Simulation summary

[DFT-PBE] HfZrTi2O8 [Pmmm, No. 47] (remark: doubtful: the cell and its end members may not have kept one structure): mixing energy relative to ZrTiO4 and HfTiO4 in the Pmmm structure = -0.479 meV per atom
[DFT (LDA)] Mg3Zn2Cd3S8 [Pm, No. 6]: formation energy from the elements = -1.03 eV atom⁻¹